Simulation summary

formula  space group  system  theory  result
In4Sb3As  P-43m  neutral Sb vacancy, 32-atom supercell, referenced to the pure elements  PBE  defect formation energy 2.28 eV
CrCo2Si  Fm-3m  Mn substituting for Cr, 1 in 8  r2SCAN  substitution energy -0.76 eV
Ag3PS4 (silver orthothiophosphate)  Pmn21  (100)-oriented surface, 11.3 Å thick  HSE06@PBE  ionization potential 6.36 eV
InSb  I-4m2  under +1% of biaxial strain in the (001) plane  PBEsol  lattice constant a 4.658 Å